First-principles data

According to r2SCAN-D4/SMD//B3LYP-D4 with no outer waters, the aqueous reduction [VOF₂(H₂O)₃] + H⁺ + e⁻ → [VF₂(OH)(H₂O)₃] (remark: the same calculation in ωB97M-V/SMD missed its lab check; the method's mean absolute error on like measurements is 0.26 V) has a standard redox potential (vs. SHE) of -0.02 V.